MnLiSb [P4_222]; r2SCAN+rVV10; largest altermagnetic splitting 0.29 eV; mean altermagnetic splitting 0.034 eV; lead of the best altermagnetic order over the best other 12.4 meV per magnetic atom
Cu2O5S [Fddd]; DFT-r2SCAN; largest altermagnetic splitting 0.38 eV; mean altermagnetic splitting 0.059 eV; lead of the best altermagnetic order over the best other 6.8 meV per magnetic atom